First-principles data

compound	case	theory	remark	core-level Si 2p3/2 binding energy (from the vacuum level of the adsorbate-free surface, calibrated to one measured line) [eV]	core-level Si 2p3/2 binding-energy shift (relative to the substrate's own line) [eV]
amorphous Si₃N₄ surface bearing 4.3 F nm⁻² and 4.3 NH nm⁻²	surface Si atom (bonded to 4 N, and to O of the adsorbate; 1.5 Å below the adsorbate-free surface's top heavy atom) beside reacted acetic acid (split into C2H3O2 (on Si) and H (on N)), θ = 0.86 nm⁻²	PBEsol ΔSCF on r2SCAN+rVV10 geometries	its lab check passed, but had no case like this; one small patch, and a learned potential made the glass; the surface is metastable, as it has a lower form; other products may be lower	107.23	0.37